According to r²SCAN, Pb2SSe in R-3m has a volume per atom of 28 Å3/atom.